compound	case	theory	remark	result
N on O's site in amorphous In-Ga-Zn oxide (In:Ga:Zn = 4:1:1)	at an O site originally bonded to Zn at 2.02 Å, In at 2.16 Å, In at 2.16 Å, In at 2.39 Å, Fermi level at the conduction band minimum, against ½N2 and ½O2	HSE06 (relaxed in HSE06)	a learned potential made the glass; not checked against measurements, and a related check on crystals missed; one site in one model	defect formation energy, q = +1 5.53 eV; defect formation energy, q = 0 4.73 eV; defect formation energy, q = -1 4.09 eV
perovskite SrHfO3	stress-free, space group Pnma, pseudocubic axes a ≤ b ≤ c	PBEsol on r2SCAN+rVV10 geometries	this method missed its lab check	optical dielectric constant ε$_{opt}$ (E ∥ a) 4.42; b-axis optical permittivity 4.45; clamped-ion dielectric constant in the c direction 4.45
CH$_2$CHCHCH(ads) on Si-terminated TiSi$_2$(111), C54 phase	-	RPBE//rev-vdW-DF2	the same calculation in rev-vdW-DF2 missed its lab check; the surface itself rearranges	ΔE$_{form}$ (ref. CH$_4$(g) and H$_2$(g)) 5.29 eV
near-interface oxygen vacancy in a-SiO$_2$/a-InGaZnO$_4$, structural model 2	at a depth of 0.4 Å in amorphous SiO$_2$ from interface 1, with 2 In and 1 Si nearest neighbors	r2SCAN	one site in one model; a metastable level in HSE06; includes a wider rearrangement of the stack; the same calculation in HSE06 missed its lab check	Fermi level above the amorphous InGaZnO$_4$ VBM at which charge states +2 and +1 have equal formation energy 0.85 eV; Fermi level above the amorphous InGaZnO$_4$ VBM at which charge states +1 and 0 have equal formation energy 0.63 eV
gas-phase ion-pair formation e⁻ + MoMe3 → MoMe2⁺ + CH3⁻ + e⁻	-	PBE0-D3(BJ)//ωB97X-D3(BJ)	not checked against measurements	thermodynamic threshold energy at 0 K 9.93 eV
adlayer of CoCp on Co(0001)	simulation cell of 1.33 nm² in the surface plane	rev-vdW-DF2	at best metastable in rev-vdW-DF2	surface work function at 3.8 adsorbates/nm² 4.15 eV; adsorbate Bader charge, averaged over the adlayer, at 3.8 adsorbates/nm² -0.20 e
tricarbonyl(1,3-cyclohexadiene)ruthenium adsorbed on Mo(110), with half a layer of O in threefold hollows (2×1)	molecular adsorbate, areal density 0.89 nm⁻²	vdW-DF2	at best metastable, as a reacted form is lower in r2SCAN+rVV10	d$_{min}$(C_ads-Mo_surf) 2.25 Å
dissociative electron attachment to gas-phase MoClI yielding I⁻ and MoCl	-	ωB97M-V//ωB97X-D3(BJ)	not checked against measurements	thermodynamic threshold energy at 0 K -0.36 eV
a shorted capacitor of polar (Pca21) ZrO2 (001) between NiO2-ended LaNiO3(001) electrodes	8 cation planes thick, cubic perovskite LaNiO3 strained to fit the film, abrupt single-domain model, polarization counted from cubic fluorite	r2SCAN+rVV10	this method missed its lab check; the electrode is strained by up to 5.7%; an electrode reconstructed; carriers spilled into the film in r2SCAN+rVV10, so barriers and fields reflect a pinned band edge, not the interface; includes any change in the interface's bonding	ferroelectric modulation of the electron barrier height (polarisation away from minus towards the electrode) 0.40 eV; change in electron Schottky barrier height on polarization reversal, scaled to a thick film (P away from minus toward the electrode) 0.43 eV; screening length λ$_{eff}$ 0.035 Å
underdense amorphous InGaZnO$_4$ of density 4.75 g/cm³	Zn atom (bonded to 4 O at 1.89 to 2.06 Å), quenched structure 3, no defects	HSE06 on r2SCAN geometries	such values missed their lab check; a learned potential made the glass	⁶⁷Zn NMR quadrupolar coupling parameter C_Q 27.7 MHz
amorphous 1:3:6 indium-gallium-zinc oxide	O atom (neighbours Ga at 1.92 Å (which has 4 O), Zn at 1.99 Å (4 O), Zn at 2.01 Å (4 O), Zn at 2.07 Å (4 O); 2.55 Å from the defect) at an O vacancy (charge +2; the missing O was bonded to 4 Zn; nearest metals Zn at 2.2 Å, Zn at 2.3 Å, Zn at 2.5 Å, Zn at 2.6 Å and Zn at 2.7 Å)	HSE06 ΔSCF on r2SCAN geometries	not checked against measurements; a learned potential made the glass; without the cell's charged background, about 0.2 eV higher per unit of positive charge	O 1s binding energy relative to the average for oxygen in the defect-free film 0.66 eV
the sublimation 1/2 Al2(C3H7S)6(s) → AlC9H21S3(g) (C3H7S has SMILES CC(C)[S-])	molecular crystal, space group P-1, 1 formula unit per primitive cell, an ordered model of a disordered crystal	rev-vdW-DF2	this method missed its lab check on differences between like compounds; this functional's sublimation energies depend on the pseudopotentials	static sublimation energy without vibrational contributions 175.8 kJ mol⁻¹; latent heat of sublimation at 298 K, estimated by subtracting 2RT from the static energy 170.9 kJ mol⁻¹